First-principles data

compound, symmetry, theory, remark, result
V6MnSi, Pm-3, DFT (r2SCAN), -, unscreened Drude plasma energy 2.95 eV; first (lowest) plasmon energy 21.37 eV; −ε′/ε″ (633 nm) 0.22; solar absorptance at zero transmittance 34 %; light transmittance τ_v of a 10 nm layer 15 %; average imaginary part of the interband relative permittivity (800–2500 nm) 73
SrPrCuSe₂S, #63, DFT (r2SCAN), 4f levels left out, energy above the convex hull 4 meV/atom; calculated density 5.37 g/cm3
ZrPtCu4, F-43m, DFT (r2SCAN), -, C11 292 GPa; C12 130 GPa; C44 72.1 GPa
C16H16NO2Ru, P-1, r2SCAN+rVV10, -, formation enthalpy -0.1 eV per atom
CaLaPdPt, #38, DFT (r2SCAN), -, "real part of the relative permittivity at 633 nm 2.6; optical dielectric constant (imaginary part, 633 nm) 13"
Sr6PdBi2, P-62m, r2SCAN+rVV10, -, palladium 4d occupation number per atom 9.7; mean energy of the filled palladium 4d states measured from the Fermi level -2.63 eV; bismuth 6s occupation number per atom 1.9; mean energy of the filled bismuth 6s states measured from the Fermi level -10.85 eV; bismuth 6p occupation number per atom 4.9; mean energy of the filled bismuth 6p states measured from the Fermi level -2.35 eV
CaNiRhSi₂, #119, DFT (r2SCAN), -, perceptual lightness L* 74; CIELAB a* 4; CIE b* 4; chroma in the CIE L*a*b* colour space 6
LaYPt₂Ge₄, #71, DFT (r2SCAN), -, NN Ge–Ge separation 2.45 Å; shortest Pt–Ge distance 2.50 Å; shortest Y–Ge distance 3.03 Å; shortest La–Ge distance 3.31 Å